formula  space group  system  functional  theoretical band-gap energy [eV]
RuCo3PtSi10  Cm  at 12 GPa  r2SCAN meta-GGA  0.00